Task: estimate the HSE06 hybrid DFT result for Nb on Hf's site next to interstitial H in monoclinic HfO2 (P21/c) (net spin 0 μB at charge 0 and 1 μB at charge -1) (remark: such barriers missed their lab check, and real ones can be far lower).
Answer: electron capture barrier Eb (classical, CCD, initial charge state q = 0) 0.08 eV and Marcus barrier height for electron trapping at the defect with charge 0 0.08 eV

Task: estimate the HSE06 on r2SCAN geometries result for an O atom (bonded to 4 Zn; 3.99 Å from the defect) at interstitial H (charge +1; as a hydroxyl; nearest metals Zn at 2.4 Å, Zn at 2.4 Å, Zn at 2.6 Å, Ga at 2.8 Å and Zn at 2.8 Å) in amorphous In-Ga-Zn oxide (In:Ga:Zn = 1:3:6) (remark: such values missed their lab check; a learned potential made the glass; includes a lasting rearrangement of the glass).
Answer: NQCC C_Q for ¹⁷O -2.47 MHz

Q: What does DD-r2SCAN give for As on Si's site next to Cl on C's site in 4H-SiC (P63mc) (on the hexagonal site of Si and the quasi-cubic site of C, net spin 0 μB at charge +2 and 1 μB at charge +1, in a metastable form at charge +1) (remark: such values missed their lab check)?
A: The ΔE_rel at q = +2, initial geometry q = +1 is 0.77 eV, the S (q = +2, from the q = +1 geometry) is 15, the effective phonon energy ħΩ in charge state +2, along the +2/+1 configuration coordinate is 49 meV, the ΔE_rel at q = +1, initial geometry q = +2 is 0.48 eV, the S (q = +1, from the q = +2 geometry) is 9.7 and the effective phonon energy ħΩ in charge state +1, along the +2/+1 configuration coordinate is 44 meV.

Q: What does rev-vdW-DF2 give for the reaction (Cp)* → cyclo[CCHCHCHCH]* + H* on Ni-terminated δ-Ni2Si(100) (axes b < a < c) precovered with 15.3 Si per nm² (1.05 nm² cell) (remark: this method missed its lab check on clean surfaces' barriers; the barrier may be too high, as the path starts above the reactants' lowest state)?
A: The ETS − E(separately adsorbed products) is 1.46 eV and the difference in gas-referenced transition-state energy between the covered and clean surfaces (covered − clean) is 1.19 eV.

Task: estimate the HSE06 hybrid DFT result for interstitial H near the interface of Si3N4 on Si(111) (0.6 Å into the amorphous Si3N4 from interface 1, bonded to 1 N at charge +1, bonded to 1 Si at charge -1) (remark: one site in one model; its rebonding leaves an atom further out short of a bond).
Answer: net spin polarization N↑ − N↓ in charge state 0 1 μB, d(H–Si), shortest bond of the H atom, q = 0 1.557 Å, IAO atomic charge of H for the defect in charge state 0 -0.04 e and Hirshfeld spin on the main spin-bearing atom, Si, q = 0 0.28 μB

Q: What does r2SCAN+rVV10 give for the etch step (*O)3Si(CH3) + HCl(g) → (*O)2SiCl(CH3) + *OH (HCl breaking the Si-O back bond) on α-cristobalite SiO2(101) with 4.9 Si-CH3 per nm² (1.63 nm² cell) (remark: so low a frequency is only rough)?
A: The TS imaginary frequency (lower bound) is 86 cm^-1.

Task: estimate the result of a mean-field microkinetic model on optB88-vdW//rev-vdW-DF2 (worse than guessing on published processes) for thermal ALD of TiN on N/Ti-terminated TiN(100) from Ti(N(CH3)2)3Cp, then NH3, then H2 (doses: 10 Pa for 2 s then 100 Pa for 10 s then 100 Pa for 10 s, with 5 s purges) (remark: this model missed its lab check; the model lacks some of a nitride's states, so a lack of growth may be false; growth from the precursor alone may be false; the model has no sink for the precursor's carbon, so any that stays limits growth; unlimited, CVD-like growth from an endless supply of gas, with solid TiC favoured).
Answer: net number of N atoms deposited per unit area per cycle at 400 °C 1.5 atoms/nm² and net number of Ti atoms deposited per unit area per cycle at 400 °C 1.5 atoms/nm²

Task: estimate the rev-vdW-DF2 result for the band of the rock of CH3 bonded to Si and W (the lower in wavenumber of 2 such; 3 modes per cell) at the reacting site after the step SiMe3(NMe2) → SiMe3* + NMe2* on bare tungsten (110) substrate (computational cell 1.1 nm² in area) (remark: such values missed their lab check in r2SCAN+rVV10; the product may have lower forms).
Answer: ω_harm (intensity-weighted mean) 733 cm^-1

Task: estimate the HISS + transition-state theory with r2SCAN prefactors result for interstitial H in amorphous In-Sn-Zn oxide (In:Sn:Zn = 4:1:1) (150-atom sample no. 5) (remark: a learned potential made the glass; the activation energy is too high, to judge by measurements on In-Ga-Zn oxides).
Answer: Arrhenius activation energy of the defect diffusivity (q = +1, 100–400 °C) 1.31 eV and Arrhenius pre-exponential of the diffusivity as log10(D0 in cm²/s), q = +1, T = 100–400 °C -1.1

Task: estimate the r2SCAN meta-GGA result for the Mg_{Al}-C_{Al} complex in α-Al2O3 (No. 167) (charge +3, C1 symmetry, local vibrational mode: the highest of 3, mainly a stretch of O-C) (remark: its lab check passed, but had no case like this; the ground state's spin is unsure).
Answer: harmonic vibrational frequency 1446 cm^-1, ω_harm (¹²C → ¹³C at the defect's C) 1405 cm^-1 and harmonic wavenumber after ¹⁶O → ¹⁸O isotopic substitution of one oxygen atom 1.28 Å from the defect's carbon 1431 cm^-1

Task: estimate the HSE06 hybrid DFT result for the C_{i}-Al_{Si} complex in Si (spin magnetic moments of 0 and 1 μB in charge states +1 and 0, respectively, metastable in charge state +1) (remark: the same atoms are lower as another defect; one charge would lose its carrier to a band; such barriers missed their lab check, and real ones can be far lower).
Answer: classical hole capture barrier at charge 0 from the configuration coordinate diagram 0.08 eV and Marcus barrier for hole capture in charge state 0 0.08 eV

Q: What does r2SCAN meta-GGA give for a Ga atom (bonded to 5 O; 3.50 Å from the defect) at interstitial H (charge -1; as H on metal; nearest metals Ga at 1.6 Å, Ga at 2.8 Å, Ga at 2.9 Å, Ga at 3.0 Å and Ga at 3.2 Å) in amorphous form of Ga2O3 (remark: such values missed their lab check; a learned potential made the glass; usually not the lowest form at this charge)?
A: The C_Q(⁷¹Ga) is 12.4 MHz and the ηQ is 0.68.